[r²SCAN] InGaPAs in R3m, uniaxial ε_[0001] = +1.5%, ε⊥ = 0: E(ε) − E(0) = 2.371 meV per atom, uniaxial stress σ (positive in tension) = 2.152 GPa
[r²SCAN] Na2CO3 in C2/m, biaxial ε∥ = -1%, (010) plane: E(ε) − E(0) = 0.714 meV per atom, ⟨σ∥⟩ (tension positive) = -1.097 GPa
[LDA] A-type Y2O3 in P-3m1, +2% biaxial (10-10) strain at constant perpendicular cell length: E(ε) − E(0) = 10.87 meV per atom, ⟨σ∥⟩ (tension positive) = 6.489 GPa
[PBE] MgZn3S2Se2 in Pm, [001], [100] shear strain component = +1.2%: E(ε) − E(0) = 0.219 meV per atom, shear stress τ = 0.262 GPa
[PET-OMat-S (machine-learned potential)] ZrTa6C7 in R-3m, biaxial ε∥ = +0.75%, (0001) plane: E(ε) − E(0) = 2.099 meV per atom, ⟨σ∥⟩ (tension positive) = 3.890 GPa
[SevenNet-l3i5 (machine-learned potential)] MoSnO4 in Cmmm, [010], [100] shear strain component = +1.2%: E(ε) − E(0) = 0.177 meV per atom, shear stress τ = 0.386 GPa
[MACE-MPA-0 (machine-learned potential)] double perovskite La2CrFeO6 in R-3, -1% [0001] uniaxial strain (remark: not the ground state): E(ε) − E(0) = 0.785 meV per atom, uniaxial stress σ (positive in tension) = -2.017 GPa
[PET-OMat-S (machine-learned potential)] TiVP2S6, sheet, -1.6% biaxial strain in its plane: E(ε) − E(0) = 4.259 meV per atom, average in-plane stress (tensile positive) = -1.465 N/m
[LDA] GeSi7 in P-43m, biaxial ε∥ = -2.4%, (001) plane: E(ε) − E(0) = 12.82 meV per atom, ⟨σ∥⟩ (tension positive) = -4.319 GPa
[revPBE+D3(BJ)] BiSb3Se2Te3S in Cm, +1.2% shear strain between [010] and [100]: E(ε) − E(0) = 0.460 meV per atom, shear stress τ = 0.432 GPa
[PBE] B1 YN, -3% [110] uniaxial strain: E(ε) − E(0) = 13.24 meV per atom, uniaxial stress σ (positive in tension) = -9.488 GPa
[PBEsol] HfPtS4 in P2/m, -0.8% biaxial strain in the (001) plane (remark: doubtful: it includes the strain energy of another functional's geometry): E(ε) − E(0) = 1.472 meV per atom